[r2SCAN+rVV10] Si(100)(2×1)-H (one H atop each dimer atom) with 3.4 Br per nm² substituted for H, 1.18 nm^2 surface supercell (remark: this method missed its lab check on level shifts): highest occupied level of the slab (relative to vacuum) = -5.85 eV, lowest unoccupied level of the slab (relative to vacuum) = -4.46 eV
[r2SCAN+rVV10] α-cristobalite SiO2(101) surface with 4.9 single silanol groups/nm², reaction O-H* + Si2H6 → O-SiH2(SiH3)* + H2 (first ligand exchange), slab area 1.63 nm² per cell: highest occupied level of the slab (before the step, relative to vacuum) = -8.31 eV, lowest unoccupied level of the slab (before the step, relative to vacuum) = -1.60 eV, change in the cell's outward dipole (at the transition state, from the surface before the step) = -0.11 e Å, Hirshfeld charge of the reacting O atom (at the transition state) = -0.21 e